Q: What does DFT (r2SCAN) give for Ge_Ga in a sheet of ordered In0.5Ga0.5S (25% Ge) (remark: doubtful)?
A: The work function is 4.8 eV.